First-principles data

A Zn atom (bonded to 4 O; 3.57 Å from the defect) at an O vacancy (charge 0; the missing O was bonded to 1 Ga and 2 Zn; nearest metals Zn at 1.3 Å, Ga at 1.6 Å, Zn at 1.7 Å, Zn at 3.4 Å and Ga at 3.5 Å) in Ga-Zn-O in the amorphous phase (Ga:Zn at. ratio 1:2) was studied in HSE06 on r2SCAN geometries (remark: such values missed their lab check; a learned potential made the glass), where its ⁶⁷Zn NMR quadrupolar coupling parameter C_Q equals 33.2 MHz.
A Zn atom (bonded to 3 O; 3.14 Å from the defect) at an O vacancy holding one H (charge -1; as H on metal; the missing O was bonded to 2 In, 1 Ga and 1 Zn; nearest metals Ga at 2.1 Å, In at 2.2 Å, Zn at 2.2 Å, In at 2.4 Å and Zn at 3.2 Å) in amorphous In-Ga-Zn oxide (In:Ga:Zn = 1:3:2) was studied in r2SCAN (remark: such values missed their lab check; a learned potential made the glass; it may ionize in a larger cell; metals trap two of the electrons, and in HSE06 such forms are almost never as stable as charge +1; the sign means little, as η is near 1), where its ⁶⁷Zn NMR quadrupolar coupling parameter C_Q equals 47.2 MHz and its asymmetry η_Q of the quadrupole coupling tensor equals 0.94.